DFT results

## V_O–N complex near the a-Al₂O₃/bixbyite In₂O₃(001) interface, 4.7 Å into the bixbyite In2O3 from interface 1
r2SCAN results
remark: one site in one model; shallow levels aren't counted
stable charge with the Fermi level at the VBM of bixbyite In2O3: 2 e
stable charge with the Fermi level at the CBM of bixbyite In2O3: -1 e